LDA gives the (1 0 0) facet of Ti-Fe compound Ti4Fe (space group I4/m) (film thickness 7.1 Å) a calculated electronic band gap of 0.00 eV.

HISS predicts that Au_{Pt} (next to 8 Nb and 4 Pt) in Nb-Pt compound Nb2Pt3 (space group C2/m) (substitution level 1/21) has a DOS near EF (about ±0.4 eV) of 0.436 states/eV per atom.

TM predicts that the (1 1 1) facet of vacancy-ordered double perovskite potassium hexachlorotitanate(IV) (space group Fm-3m) (film thickness 22.5 Å) has an ionization energy of 6.80 eV.

r²SCAN predicts that Ca2Fe2P2CN (space group Imma) has a mean C NN distance of 1.677 angstrom.

PBEsol predicts that a (110) surface slab of Ti-Ta-Ru-Al compound TiTa2Ru4Al (ca. 9 Å thick, outermost aluminum exchanged for silver) has a DOS near EF (about ±0.2 eV) of 0.645 states/eV per atom.

PBEsol predicts that Ga5AlP4Sb2 (space group Cm) has a volume per atom of 22.9 Å³/atom.

HISS predicts that P_{Se} in Hf2N2Se (space group Immm) (substitution level 1/5) has a calculated energy of the lowest unoccupied state relative to the highest occupied state of 1.673 eV, a net spin magnetization integrated over the cell of 1 μ_B and a maximum site-projected spin moment of 0.586 μ_B.

HSE06 gives the zinc hafnium nitride ZnHfN2 (space group R-3m) a volume per atom of 13.7 Å³/atom.

r2SCAN+D3(BJ) gives a free-standing 2D crystal of MoReS3Se (space group P2/m) (2 ML) an electron work function of 4.36 eV.

HISS predicts that Sr_{Ca} (q = 0) in strontium calcium niobium oxide Sr2CaNbO6 (space group P21/c) (40-atom supercell) has a DOS near EF (about ±0.4 eV) of 0.475 states/eV per atom.

WC predicts that V_{Ga} (q = 0) (site 1 of 3) in Sr-Zn-Ga-Al compound Sr2ZnGa4Al3 (space group P-4m2) (30-atom simulation cell, with respect to the elemental phases) (remark: doubtful: it includes the strain energy of another functional's geometry) has a defect formation enthalpy ΔHf of 1.20 eV.

DSH gives W_{Ca} in PbCl2-type calcium difluoride (substitution level 1/8) (remark: doubtful) a calculated largest gap near EF of 5.666 eV. Experiment gives undoped CaF2 (Fm-3m) a band gap of 12.0 eV (298 K).

HSE06 predicts that a (100) surface slab of V-Mn-Pd compound V2MnPd8 (slab thickness of about 13 Å, indexed in the ordered cell, Pd atoms nearest the surface replaced with Au) has a total magnetic moment per atom of 0.89 μB per atom.

HSE06 gives the (1 0 0) facet of Sc-Pd-Ga compound Sc2Pd2Ga (space group Immm) (film thickness 4.3 Å) a DOS near EF (about ±0.2 eV) of 0.469 states/eV per atom.

HSE06 gives V_{N} (q = 0) (next to 6 W) in tungsten chromium nitride W3Cr2N5 (space group P-6m2) (40-atom simulation cell, with respect to the elemental phases) (remark: doubtful: it includes the strain energy of another functional's geometry) a defect formation enthalpy ΔHf of -0.64 eV.

PET-OMat-S (machine-learned potential) predicts that In3GaPAs3 (space group Cm) has a volume per atom of 27.3 Å³/atom.

LDA predicts that the Mg-Zr-Pd-In compound MgZrPdIn (space group F-43m) has a DOS near EF (about ±0.4 eV) of 0.424 states/eV per atom.

optB88-vdW gives a free-standing 2D crystal of tin hafnium selenide SnHfSe3 (space group P21/m) (1 ML) a calculated electronic band gap of 0.45 eV.

PBEsol predicts that the (1 1 0) facet of MnP-type tungsten monophosphide (space group Pnma) (film thickness 8.4 Å) has an electron work function of 4.66 eV.

PET-MAD-S 1.6 (machine-learned potential) predicts that As substituting for Te (site 2 of 2) in Cd5SeTe4 (space group I-4m2) (1 in 12) has a substitutional energy of 1.23 eV.

WC gives the (0 0 1) facet of Fe-Pd-Cu compound FePd3Cu (space group Cmcm) (film thickness 7.7 Å) a total magnetic moment per atom of 0.83 μB per atom.

PET-MAD-S 1.6+D3(BJ) (machine-learned potential) gives ZrSe2Br2 (space group P-1) (remark: without LO-TO splitting) a highest-frequency Γ mode without LO–TO splitting of 317 1/cm.

PET-OMAD-S (machine-learned potential) gives Sb_{Ag} in rhodium silver telluride RhAgTe4 (space group P2/m) (substitution level 1/4) a substitutional energy of -0.20 eV.

HSE06+D3 predicts that a free-standing 2D crystal of Cu2TeCl6 (space group R-3) (1 ML) has a cleavage energy Ecl of 0.17 J/m^2.

HSE06 gives N_{Se} in Ag3TeSe3Br (space group R3m) (substitution level 1/12) a calculated largest gap near EF of 1.611 eV and a calculated energy of the lowest unoccupied state relative to the highest occupied state of 0.000 eV.

EAM (force field) predicts that the Ag-Cu compound Ag5Cu2 (space group I4/mmm) has an elastic stiffness c44 of 51.75 GPa, a Poisson's ratio (Voigt–Reuss–Hill average) of 0.368, an isotropic aggregate VP of 3.926 km s⁻¹, a transverse elastic wave velocity in the polycrystal of 1.791 km s⁻¹ and an elastic-constant Debye temperature TD of 239.5 K.

BLYP gives In3AlGa2N5As (space group Cm) a DOS near EF (about ±0.4 eV) of 0.079 states/eV per atom.

HSE06 gives Li_{i} (q = 0) in Ba2SiS4 (barium orthothiosilicate) (space group P21/m) (28-atom supercell) a calculated energy of the lowest unoccupied state relative to the highest occupied state of 0.000 eV.

PET-MAD-S 1.6+D3(BJ) (machine-learned potential) gives the francium tin arsenide FrSnAs (space group P63mc) a modulus of rigidity (Hill average) of 15.26 GPa, a Young's modulus E in the Hill approximation of 38.89 GPa, an elastic stiffness c11 of 51.80 GPa, an elastic stiffness c12 of 22.69 GPa, an elastic stiffness c13 of 15.43 GPa and an elastic stiffness c33 of 48.35 GPa.

PBEsol predicts that Ge_{In} in InPO4 (indium orthophosphate) (space group I41/amd) (substitution level 1/6) has a calculated largest gap near EF of 1.371 eV and a calculated energy of the lowest unoccupied state relative to the highest occupied state of 0.000 eV. Experiment gives undoped InPO4 (orthorhombic, Cmcm) a band gap of 4.5 eV.

r²SCAN gives Si_{P} in ADP (H6PNO4) (space group I-42d) (substitution level 1/4) (remark: doubtful: the cell's symmetry or starting geometry may have kept it from a lower structure) a calculated largest gap near EF of 5.790 eV and a calculated energy of the lowest unoccupied state relative to the highest occupied state of 0.000 eV. In the lab, undoped H6PNO4 (I-42d) shows an optical gap of 6.8 eV (approximate one-photon absorption edge).

r²SCAN gives the bismuth aluminum gallium oxide Bi2AlGaO6 (space group Pcc2) a ρ_calc of 7.422 g cm⁻³, an average nearest-neighbour interatomic distance of 1.880 angstrom, a lattice parameter a of 5.104 angstrom, a lattice constant b of 5.392 angstrom, a c-axis lattice parameter of 9.930 angstrom and an average distance d_avg from Ga to the 4 nearest atoms of 1.859 angstrom.